titanium bismuth ruthenium oxide TiBiRu2O6 (R3, no. 146) by PW91 (remark: doubtful) => DOS near E_F (about ±0.4 eV) 0.410 states/eV per atom, spin polarization P close to the Fermi level -43.25 %
lithium silicide Li3Si2 (P4/mbm, no. 127) by DFT (PBEsol) (remark: doubtful) => DOS near E_F (about ±0.4 eV) 0.169 states/eV per atom
titanium niobium silicide TiNbSi4 (F222, no. 22) by DFT-LDA => DOS near E_F (about ±0.4 eV) 0.278 states/eV per atom
In2AsSb (P4mm), Te substituting for As (site 1 of 4), 1 in 8 by DFT (PBE) => DOS near E_F (about ±0.4 eV) 0.462 states/eV per atom
C1 Hf4 N3 (Pm-3m, no. 221) by r2SCAN meta-GGA => DOS near E_F (about ±0.4 eV) 0.250 states/eV per atom, G_Hill 182.1 GPa, E_Hill 447.5 GPa, mixing energy relative to HfN and HfC in the Fm-3m structure -52.27 meV per atom, Poisson's ratio ν_H in the Hill approximation 0.229, longitudinal wave velocity of the polycrystalline aggregate 6.191 km/s
platinum palladium silicide PtPdSi (F-43m, no. 216), neutral Si vacancy, 24-atom cell by r2SCAN meta-GGA (remark: doubtful) => DOS near E_F (about ±0.4 eV) 0.279 states/eV per atom
molybdenum nitride MoN (P6_3/mmc, no. 194), neutral Mo vacancy (site 1 of 2), 32-atom cell by TPSS => DOS near E_F (about ±0.4 eV) 0.365 states/eV per atom
nickel silicide NiSi2 (Fm-3m, no. 225), neutral Ni vacancy, 24-atom cell by DFT (PBE) => DOS near E_F (about ±0.4 eV) 0.301 states/eV per atom
C1 N3 Nb4 (Cm, no. 8), neutral Nb vacancy (next to 1 C and 5 N), 24-atom cell by DFT-LDA => DOS near E_F (about ±0.4 eV) 0.370 states/eV per atom
ruthenium antimonide Ru3Sb (Pm-3m, no. 221), neutral Ru on the Sb site, 32-atom cell by DFT (PBE) => DOS near E_F (about ±0.4 eV) 1.373 states/eV per atom
S2 Se1 Sn2 Te1 (P3m1, no. 156), I incorporated on the Te sublattice, under +1% of biaxial strain in the (0001) plane (on the ordered crystal's own axes), 1 in 4 by PBE+D3(BJ) => DOS near E_F (about ±0.4 eV) 0.243 states/eV per atom
tantalum niobium nitride TaNb3N4 (Imm2, no. 44), Bi incorporated on the Nb sublattice (site 2 of 2), 6.67% Bi by r2SCAN meta-GGA => DOS near E_F (about ±0.4 eV) 0.180 states/eV per atom